Crystal & Space group & Functional & Remark & Result \\
\hline
ordered CsO4I0.5Br0.5 & I-4m2, No. 119 & HSE06 & - & mean atomic volume 22.1 A^3/atom \\
K2PdSe2 & Cmc21, No. 36 & r2SCAN & doubtful & reflectance (589 nm) 33.50 %; imaginary refractive index (589 nm) 0.741 \\
C13H9BrN2O2S & P21/c, No. 14 & HSE06+D3 & - & calculated lowest direct band-gap energy E_dir 2.836 eV \\
GeMgSe2 & Cmc21, No. 36 & r2SCAN & doubtful: it relaxed to a cell whose proportions differ from the given one's by over 8% & E_f -0.74 eV atom⁻¹ \\